| Compound | Space group | System | Functional | Result | experimental value |
|---|---|---|---|---|---|
| orthorhombic Al3P2As | #44 | - | r²SCAN | calculated smallest direct gap 1.940 eV | - |
| orthorhombic SrZrO3 | #74 | - | HSE06@PBE | calculated smallest direct gap 5.572 eV | - |
| cubic Mg3CdO4 | #221 | +2% biaxial strain in the (001) plane, other dimensions held | r²SCAN | calculated smallest direct gap 3.534 eV | - |
| rhombohedral Cd2TiSnO6 | #146 | +2% biaxial strain in the (0001) plane, other dimensions held | HSE | calculated smallest direct gap 3.667 eV | - |
| Hf2Zr3S10 | - | ultrathin sheet, +2.4% biaxial strain in its plane | HSE06@PBE | calculated smallest direct gap 2.527 eV | - |
| trigonal W2Mo2S3Se5 | #156 | -1% biaxial strain in the (0001) plane | HSE06@PBE | calculated smallest direct gap 1.900 eV | - |
| trigonal Na2InScO4 | #164 | - | GW (G₀W₀@PBE) | calculated smallest direct gap 2.408 eV | - |
| rhombohedral Al5PAs4 | #160 | on the lattice of Ga5PAs4 | GGA-PBEsol | calculated smallest direct gap 2.031 eV | - |
| tetragonal Ba3TiO5 | #140 | +1% biaxial strain in the (110) plane | vdW-DF2 | calculated smallest direct gap 2.726 eV | - |
| PbSnO2 | P4mm | +1.5% uniaxial strain along [110] | RPBE | calculated smallest direct gap 1.864 eV | - |
| cubic SiC | #216 | on the lattice of GeC | LDA (VWN) | calculated smallest direct gap 4.303 eV | unstrained SiC (3C, F-43m): smallest direct gap 6.0 eV (298 K) |
| tetragonal ScInN2 | #123 | -1% uniaxial strain along [001] | DFT-LDA | calculated smallest direct gap 1.024 eV | - |
| tetragonal TiO2 | #136 | on the lattice of SnO2 | GW (G₀W₀@PBE) | calculated smallest direct gap 2.507 eV | unstrained TiO2 (anatase, I41/amd): smallest direct gap 3.5 eV |
| rhombohedral FeAlO3 | #155 | at 2 GPa | HSE03 | calculated smallest direct gap 3.641 eV; largest spin moment on one atom 3.918 μB | - |
| monoclinic VSeO4 | #14 | no spin | PBE0 | calculated smallest direct gap 2.679 eV | - |
| monoclinic Hf3GeO8 | #12 | - | MS2 | calculated smallest direct gap 2.685 eV | - |